- aminated monoclinic HfO2(001) slab with 3.8 NH2 and 3.8 OH per nm², both in bridge sites, surface Hf atom (bonded to 6 O; 1.7 Å below the adsorbate-free surface's top heavy atom) beside intact adsorbed hexafluoroacetylacetone (enol), adsorbed at a surface density of 0.95 × 10¹⁴ per cm²: HSE06 ΔSCF on r²SCAN+rVV10 geometries (remark: its lab check passed, but had no case like this; the surface is metastable, as it has a lower form; its calibration, in a metal, may not carry over; at best metastable, as a reacted form is lower; a bond of the surface opens; less sure for a transition metal in a compound) binding energy E_b of the hafnium 4f7/2 level with respect to the vacuum level of the surface without adsorbates (calibrated to one measured line) 20.84 eV